SnZn2Ti2 (space group Cmmm) / r²SCAN / Ti 3d orbital occupancy per atom: 3.2 / barycentre of the filled part of the Ti 3d band referenced to the Fermi energy: -1.50 eV / Zn 3d orbital occupancy per atom: 9.9 / barycentre of the filled part of the Zn 3d band referenced to the Fermi energy: -7.60 eV / Sn 5s orbital occupancy per atom: 1.4 / barycentre of the filled part of the Sn 5s band referenced to the Fermi energy: -8.44 eV
BiRhSb (space group P2_1/c) / r²SCAN / Rh 4d orbital occupancy per atom: 8.4 / barycentre of the filled part of the Rh 4d band referenced to the Fermi energy: -2.83 eV / Bi 6s orbital occupancy per atom: 1.8 / barycentre of the filled part of the Bi 6s band referenced to the Fermi energy: -11.06 eV / Bi 6p orbital occupancy per atom: 3.1 / barycentre of the filled part of the Bi 6p band referenced to the Fermi energy: -2.97 eV